{"formula": "GeO2/Ge(001) interface with Sb substituting the Ge of a dangling bond backed by two Ge and one O", "case": "in the germanium, 0.8 Å away from interface 1", "xc": "DFT (r2SCAN)", "remark": "one site in one model; one charge is only metastable; the same calculation in HSE06 missed its lab check", "ε(+1/0) − E_VBM, Ge [eV]": -1.36}
{"formula": "an O vacancy with added 2 H near the interface of HfO2 on Ge(001)", "case": "0.4 Å into the amorphous HfO2 from interface 1, the upper (001) face of Ge against HfO2", "xc": "DFT (r2SCAN)", "remark": "one site in one model; one charge is only metastable; includes a wider rearrangement of the stack; its rebonding leaves an atom further out short of a bond; the same calculation in HSE06 missed its lab check", "ε(0/-1) − E_VBM, Ge [eV]": 1.75, "ε(0/-2) − E_VBM, Ge [eV]": 1.08, "ε(-1/-2) − E_VBM, Ge [eV]": 0.41}
{"formula": "interstitial H atom near the interface of an Al2O3 layer on Ge(001)", "case": "interface 2, Al2O3 against the lower (001) face of Ge, 7.0 Å into the Ge, bonded to 2 Ge when charged +1, to 1 Ge when charged -1", "xc": "TASK", "remark": "one site in one model; a metastable level in HSE06; the same calculation in HSE06 missed its lab check", "ε(+1/0) − E_VBM, Ge [eV]": 0.50, "ε(0/-1) − E_VBM, Ge [eV]": 0.11}